pristine am-InGaZnO4 surface, Zr atom (bonded to 3 N and 5 C, and to O of the surface) of intact adsorbed ZrCp(NMe2)3, surface concentration Γ = 0.86 nm⁻² by r2SCAN on r2SCAN+rVV10 geometries (remark: one small patch, and a learned potential made the glass; at best metastable, as a reacted form is lower) => Bader charge of Zr (ground state) 2.35 e, Bader charge of Zr (with the core hole, counting its charge) 2.21 e, adsorbate's gain of Bader electrons with the core hole (which overstates the charge transfer) 0.26
SiCl4 on α-cristobalite SiO2 (101) with 4.9 NH2 per square nanometre, undissociated, 0.61 molecules/nm² by CCSD(T)-corrected RPA+rSE//r2SCAN+rVV10 (remark: not checked against measurements; the surface is metastable, as it has a lower form) => adsorption energy (negative if bound) -0.43 eV